Calculated properties

| Formula | Symmetry | Functional | Remark | Result |
|---|---|---|---|---|
| LiYTe$_2$ | I4$_1$/amd, tetragonal | DFT-LDA | - | C$_{33}$ 71.64 GPa; C$_{44}$ 19.45 GPa; Hill-averaged Poisson ratio 0.251; longitudinal acoustic velocity (polycrystalline average) 3.853 km/s; transverse acoustic velocity v$_T$ in polycrystalline form 2.221 km/s; Debye temperature Θ$_D$ from the average sound velocity 245.5 K |
| NaMg$_2$GaO$_4$ | I$\bar{4}$2m, tetragonal | GGA-PBEsol | - | C$_{33}$ 86.89 GPa; C$_{44}$ 68.32 GPa; Hill-averaged Poisson ratio 0.349; longitudinal acoustic velocity (polycrystalline average) 6.316 km/s; transverse acoustic velocity v$_T$ in polycrystalline form 3.039 km/s; Debye temperature Θ$_D$ from the average sound velocity 439.7 K |
| HgCu$_4$ | I4/m, tetragonal | GGA-PBEsol | - | C$_{33}$ 163.5 GPa; C$_{44}$ 68.04 GPa; Hill-averaged Poisson ratio 0.388; longitudinal acoustic velocity (polycrystalline average) 4.091 km/s; transverse acoustic velocity v$_T$ in polycrystalline form 1.752 km/s; Debye temperature Θ$_D$ from the average sound velocity 250.3 K |
| SrMg$_4$Ge$_3$ | P4/mmm, tetragonal | r²SCAN | - | C$_{33}$ 109.9 GPa; C$_{44}$ 44.12 GPa; Hill-averaged Poisson ratio 0.186; longitudinal acoustic velocity (polycrystalline average) 5.468 km/s; transverse acoustic velocity v$_T$ in polycrystalline form 3.396 km/s; Debye temperature Θ$_D$ from the average sound velocity 394.7 K |
| Ti2Nb3CN4 | P-6m2 | r²SCAN | - | C$_{33}$ 770.9 GPa; C$_{44}$ 42.60 GPa; Hill-averaged Poisson ratio 0.323 |
| NbZrN | P4/nmm, tetragonal | GGA-PBEsol | - | C$_{33}$ 288.0 GPa; C$_{44}$ 49.42 GPa; free-carrier plasma energy averaged over all directions 4.920 eV; Drude plasma frequency for light polarized in the basal plane 5.799 eV; orientationally averaged ρλ figure of merit 10.66 10⁻¹⁶ Ω m²; bulk resistivity × MFP, basal plane 7.880 10⁻¹⁶ Ω m² |
| CaPt$_3$B | P$\bar{6}$m2, hexagonal | GGA-PBEsol | - | C$_{33}$ 290.6 GPa; C$_{44}$ 25.24 GPa; free-carrier plasma energy averaged over all directions 3.902 eV; Drude plasma frequency for light polarized in the basal plane 3.932 eV; c-axis unscreened plasma energy 3.842 eV; orientationally averaged ρλ figure of merit 26.49 10⁻¹⁶ Ω m² |
| Rb4SeTe | R-3m | DFT-LDA | - | C$_{33}$ 24.59 GPa; C$_{44}$ 6.79 GPa; Hill-averaged Poisson ratio 0.351; longitudinal acoustic velocity (polycrystalline average) 2.740 km/s; transverse acoustic velocity v$_T$ in polycrystalline form 1.311 km/s; Debye temperature Θ$_D$ from the average sound velocity 125.2 K |
| Mg$_2$LaZn$_3$ | P6/mmm, hexagonal | GGA-PBEsol | - | C$_{33}$ 128.4 GPa; C$_{44}$ 43.88 GPa; free-carrier plasma energy averaged over all directions 4.221 eV; Drude plasma frequency for light polarized in the basal plane 3.900 eV; c-axis unscreened plasma energy 4.800 eV; orientationally averaged ρλ figure of merit 15.41 10⁻¹⁶ Ω m² |
| BTaO4 | I41/amd | GGA-PBEsol | - | C$_{33}$ 649.2 GPa; C$_{44}$ 162.9 GPa; Hill-averaged Poisson ratio 0.262; longitudinal acoustic velocity (polycrystalline average) 8.011 km/s; transverse acoustic velocity v$_T$ in polycrystalline form 4.550 km/s; Debye temperature Θ$_D$ from the average sound velocity 727.9 K |
| BaAuIn$_3$ | I4mm, tetragonal | HSE | - | C$_{33}$ 79.31 GPa; C$_{44}$ 27.79 GPa; Hill-averaged Poisson ratio 0.287; longitudinal acoustic velocity (polycrystalline average) 3.196 km/s; transverse acoustic velocity v$_T$ in polycrystalline form 1.746 km/s; Debye temperature Θ$_D$ from the average sound velocity 191.0 K |
| HfSi$_5$Mo$_2$Ru$_4$ | I4/mmm, tetragonal | GGA-PBEsol | - | C$_{33}$ 390.1 GPa; C$_{44}$ 93.95 GPa; Hill-averaged Poisson ratio 0.328; longitudinal acoustic velocity (polycrystalline average) 6.359 km/s; transverse acoustic velocity v$_T$ in polycrystalline form 3.219 km/s; Debye temperature Θ$_D$ from the average sound velocity 451.8 K |
| KPtO$_6$I | P312, trigonal | GGA-PBEsol | - | C$_{33}$ 46.42 GPa; C$_{44}$ 14.65 GPa; Hill-averaged Poisson ratio 0.295; longitudinal acoustic velocity (polycrystalline average) 4.139 km/s; transverse acoustic velocity v$_T$ in polycrystalline form 2.232 km/s; Debye temperature Θ$_D$ from the average sound velocity 297.0 K |
| ZrW2SSe5 | P3m1 | rVV10 | - | C$_{33}$ 51.51 GPa; C$_{44}$ 16.61 GPa; Hill-averaged Poisson ratio 0.231 |
| Mg$_3$RuGa$_3$Ge$_2$ | P$\bar{6}$2m, hexagonal | GGA-PBEsol | - | C$_{33}$ 107.2 GPa; C$_{44}$ 44.76 GPa; Hill-averaged Poisson ratio 0.292; longitudinal acoustic velocity (polycrystalline average) 4.663 km/s; transverse acoustic velocity v$_T$ in polycrystalline form 2.526 km/s; Debye temperature Θ$_D$ from the average sound velocity 325.9 K |
| MnAlSi | I4mm | BEEF-vdW | - | C$_{33}$ 287.0 GPa; C$_{44}$ 187.8 GPa; Hill-averaged Poisson ratio 0.184; longitudinal acoustic velocity (polycrystalline average) 8.470 km/s; transverse acoustic velocity v$_T$ in polycrystalline form 5.273 km/s; Debye temperature Θ$_D$ from the average sound velocity 752.4 K |
| Hf$_3$CB$_2$ | I4/mmm, tetragonal | GGA-PBEsol | - | C$_{33}$ 456.7 GPa; C$_{44}$ 90.42 GPa; free-carrier plasma energy averaged over all directions 6.185 eV; Drude plasma frequency for light polarized in the basal plane 6.273 eV; c-axis unscreened plasma energy 6.005 eV; orientationally averaged ρλ figure of merit 8.952 10⁻¹⁶ Ω m² |
| La$_2$Pt$_2$SbP | P3m1, trigonal | GGA-PBEsol | - | C$_{33}$ 110.1 GPa; C$_{44}$ 40.58 GPa; free-carrier plasma energy averaged over all directions 2.139 eV; Drude plasma frequency for light polarized in the basal plane 2.516 eV; c-axis unscreened plasma energy 1.035 eV; orientationally averaged ρλ figure of merit 39.98 10⁻¹⁶ Ω m² |
| WV2C2 | R-3m | GGA-PBEsol | - | C$_{33}$ 440.3 GPa; C$_{44}$ 114.2 GPa; Hill-averaged Poisson ratio 0.274; longitudinal acoustic velocity (polycrystalline average) 6.850 km/s; transverse acoustic velocity v$_T$ in polycrystalline form 3.821 km/s; Debye temperature Θ$_D$ from the average sound velocity 577.5 K |
| BeCu$_2$GeSe$_4$ | I$\bar{4}$2m, tetragonal | GGA-PBEsol | - | C$_{33}$ 105.5 GPa; C$_{44}$ 44.61 GPa; Hill-averaged Poisson ratio 0.306; longitudinal acoustic velocity (polycrystalline average) 4.609 km/s; transverse acoustic velocity v$_T$ in polycrystalline form 2.434 km/s; Debye temperature Θ$_D$ from the average sound velocity 298.7 K |
| YAg$_2$Si$_2$ | I4/mmm, tetragonal | HSE | - | C$_{33}$ 177.3 GPa; C$_{44}$ 71.84 GPa; Hill-averaged Poisson ratio 0.264; longitudinal acoustic velocity (polycrystalline average) 5.247 km/s; transverse acoustic velocity v$_T$ in polycrystalline form 2.973 km/s; Debye temperature Θ$_D$ from the average sound velocity 372.6 K |
| TaTe2H | R3m | optB88-vdW | - | C$_{33}$ 56.40 GPa; C$_{44}$ 19.33 GPa; Hill-averaged Poisson ratio 0.236 |
| Mn2Fe7 | P-31m | GGA-PBEsol | not the ground state; doubtful | C$_{33}$ 657.1 GPa; C$_{44}$ 153.1 GPa; Hill-averaged Poisson ratio 0.268; longitudinal acoustic velocity (polycrystalline average) 7.720 km/s; transverse acoustic velocity v$_T$ in polycrystalline form 4.348 km/s; Debye temperature Θ$_D$ from the average sound velocity 669.1 K |
| ScGeSbTe$_4$ | R3m, rhombohedral | rVV10 | - | C$_{33}$ 45.98 GPa; C$_{44}$ 26.10 GPa; Hill-averaged Poisson ratio 0.251 |
| Ti$_4$WNi$_3$ | P4/mmm, tetragonal | GGA-PBEsol | - | C$_{33}$ 227.8 GPa; C$_{44}$ 59.91 GPa; Hill-averaged Poisson ratio 0.363; longitudinal acoustic velocity (polycrystalline average) 5.464 km/s; transverse acoustic velocity v$_T$ in polycrystalline form 2.530 km/s; Debye temperature Θ$_D$ from the average sound velocity 354.2 K |
| NbTi$_2$Ru$_3$ | P4/mmm, tetragonal | GGA-PBEsol | - | C$_{33}$ 375.9 GPa; C$_{44}$ 90.39 GPa; Hill-averaged Poisson ratio 0.322; longitudinal acoustic velocity (polycrystalline average) 6.313 km/s; transverse acoustic velocity v$_T$ in polycrystalline form 3.235 km/s; Debye temperature Θ$_D$ from the average sound velocity 441.8 K |
| Hf2ZrC2 | R-3m | GGA-PBEsol | - | C$_{33}$ 300.1 GPa; C$_{44}$ 38.78 GPa; free-carrier plasma energy averaged over all directions 3.384 eV; Drude plasma frequency for light polarized in the basal plane 3.672 eV; c-axis unscreened plasma energy 2.716 eV; orientationally averaged ρλ figure of merit 19.02 10⁻¹⁶ Ω m² |
| Sn$_2$MoS$_3$Te$_3$ | P3m1, trigonal | rVV10 | - | C$_{33}$ 42.77 GPa; C$_{44}$ 8.35 GPa; Hill-averaged Poisson ratio 0.342 |
| MgIr4Zn2Ga | P4/mmm | GGA-PBEsol | - | C$_{33}$ 294.1 GPa; C$_{44}$ 128.1 GPa; Hill-averaged Poisson ratio 0.303; longitudinal acoustic velocity (polycrystalline average) 4.796 km/s; transverse acoustic velocity v$_T$ in polycrystalline form 2.549 km/s; Debye temperature Θ$_D$ from the average sound velocity 354.3 K |
| CsKHfF$_6$ | P312, trigonal | GGA-PBEsol | - | C$_{33}$ 14.73 GPa; C$_{44}$ 7.68 GPa; Hill-averaged Poisson ratio 0.316; longitudinal acoustic velocity (polycrystalline average) 2.600 km/s; transverse acoustic velocity v$_T$ in polycrystalline form 1.349 km/s; Debye temperature Θ$_D$ from the average sound velocity 158.4 K |
| BaCdO$_2$ | P3$_1$21, trigonal | PBEsol0 | - | C$_{33}$ 106.2 GPa; C$_{44}$ 19.48 GPa; Hill-averaged Poisson ratio 0.388; longitudinal acoustic velocity (polycrystalline average) 4.206 km/s; transverse acoustic velocity v$_T$ in polycrystalline form 1.802 km/s; Debye temperature Θ$_D$ from the average sound velocity 227.5 K |
| TaRe$_2$MoP$_4$ | P3m1, trigonal | GGA-PBEsol | - | C$_{33}$ 496.4 GPa; C$_{44}$ 169.6 GPa; Hill-averaged Poisson ratio 0.312; longitudinal acoustic velocity (polycrystalline average) 5.869 km/s; transverse acoustic velocity v$_T$ in polycrystalline form 3.068 km/s; Debye temperature Θ$_D$ from the average sound velocity 420.7 K |